Crystal & Case & Theory & Remark & Total energy relative to the ferroelectric orthorhombic phase (Pca21) [meV per formula unit] \\
\hline
yttrium and tungsten co-doped tetragonal-phase HfO$_{2}$ (P42/nmc), at 12.5% and 6.25% of cation sites, respectively & 0 GPa, Hf$_{26}$Y$_{4}$W$_{2}$O$_{64}$ quasirandom supercell, single configuration & HSE06 on r2SCAN+rVV10 geometries & the same calculation in r2SCAN+rVV10 missed its lab check; the tetragonal cell is distorted, and is tetragonal only on average & -6.4 \\
antipolar orthorhombic (Pbca) Hf0.5Zr0.5O2 with Ba on 6.25% of the cation sites and W on 6.25% of the cation sites & stress-free, one quasi-random Hf14Zr14Ba2W2O64 cell & r2SCAN & not checked against measurements & -2.5 \\
tetragonal (P42/nmc) ZrO2 with La on 6.25% of the cation sites and W on 3.12% of the cation sites & stress-free, one quasi-random Zr29La2WO64 cell & r2SCAN+rVV10 & this method missed its lab check & -9.3 \\
monoclinic P21/c Hf$_{0.75}$Zr$_{0.25}$O$_{2}$ doped with 6.25% Ge on the cation sites & 0 GPa, Hf$_{23}$Zr$_{7}$Ge$_{2}$O$_{64}$ quasirandom supercell, single configuration & r2SCAN+rVV10 & not checked against measurements & -36.7 \\
antipolar o-Hf$_{0.5}$Zr$_{0.5}$O$_{2}$ (Pbca) containing 6.25% Al and 3.12% Ti on a cation basis plus compensating V_O on 1.56% of the O sublattice & 0 GPa, Zr$_{15}$Hf$_{14}$Al$_{2}$TiO$_{63}$ quasirandom supercell, single configuration & r2SCAN & not checked against measurements & 3.5 \\
Mg,Mo co-doped antipolar orthorhombic Pbca HfO$_{2}$ with 6.25% Mg and 6.25% Mo on the cation sites & 0 GPa, Hf$_{28}$Mg$_{2}$Mo$_{2}$O$_{64}$ quasirandom supercell, single configuration & PBEsol & not checked against measurements & -9.1 \\
Ho-doped tetragonal (P42/nmc) HfO$_{2}$ with Ho on 12.5% of cation sites and compensating vacancies on 3.12% of O sites & 0 GPa, Hf$_{28}$Ho$_{4}$O$_{62}$ quasirandom supercell, single configuration & PBEsol & the same calculation in r2SCAN+rVV10 missed its lab check; the tetragonal cell is distorted, and is tetragonal only on average & -8.2 \\
tetragonal P42/nmc ZrO$_{2}$ with Sc substituting 3.12% of the cation sites and Cl substituting 1.56% of the anion sites & 0 GPa, Zr$_{31}$ScO$_{63}$Cl quasirandom supercell, single configuration & r2SCAN & the same calculation in r2SCAN+rVV10 missed its lab check; the tetragonal cell has distorted in this method & 36.1 \\
nonpolar orthorhombic Pbcn polymorph of HfO$_{2}$ in which Y occupies 12.5% and Ti occupies 6.25% of the metal sites while vacancies on 3.12% of the O sites maintain electroneutrality & 0 GPa, Hf$_{26}$Y$_{4}$Ti$_{2}$O$_{62}$ quasirandom supercell, single configuration & r2SCAN & not checked against measurements; the polar phase is strongly distorted & 74.2 \\
antipolar orthorhombic (Pbca) HfO$_{2}$ with La on 6.25% of cation sites, compensating vacancies on 1.56% and uncompensated vacancies on 3.12% of O sites & 0 GPa, Hf$_{30}$La$_{2}$O$_{61}$ quasirandom supercell, single configuration & PBEsol & not checked against measurements & -13.5 \\
P21/c monoclinic phase of ZrO$_{2}$ with Ba dopants on 3.12% of cation sites and Ta co-dopants on 6.25% & 0 GPa, Zr$_{29}$Ta$_{2}$BaO$_{64}$ quasirandom supercell, single configuration & PBEsol & not checked against measurements & -44.2 \\
magnesium and niobium co-doped tetragonal-phase Hf$_{0.5}$Zr$_{0.5}$O$_{2}$ (P42/nmc), at 6.25% and 12.5% of cation sites, respectively & 0 GPa, Hf$_{13}$Zr$_{13}$Nb$_{4}$Mg$_{2}$O$_{64}$ quasirandom supercell, single configuration & LDA & the same calculation in r2SCAN+rVV10 missed its lab check; the tetragonal cell is distorted, and is tetragonal only on average & 30.5 \\
antipolar o-Hf$_{0.75}$Zr$_{0.25}$O$_{2}$ (Pbca) with 12.5% Y cation substitution compensated by 3.12% vacancies on the O sublattice & 0 GPa, Hf$_{21}$Zr$_{7}$Y$_{4}$O$_{62}$ quasirandom supercell, single configuration & PBEsol & not checked against measurements & -1.3 \\
m-Hf$_{0.5}$Zr$_{0.5}$O$_{2}$ (space group P21/c) with substitutional La at 3.12% of cation sites and H at 1.56% of anion sites & 0 GPa, Zr$_{16}$Hf$_{15}$LaO$_{63}$H quasirandom supercell, single configuration & HSE06 on r2SCAN+rVV10 geometries & not checked against measurements & -51.2 \\
P21/c monoclinic phase of ZrO$_{2}$ with Mg dopants on 3.12% of cation sites and Ta co-dopants on 6.25% & 0 GPa, Zr$_{29}$Ta$_{2}$MgO$_{64}$ quasirandom supercell, single configuration & LDA & not checked against measurements & -38.4 \\
monoclinic (P21/c) HfO2 with Sc on 6.25% of the cation sites and V on 6.25% of the cation sites & stress-free, one quasi-random Hf28Sc2V2O64 cell & PBEsol & not checked against measurements & -58.0 \\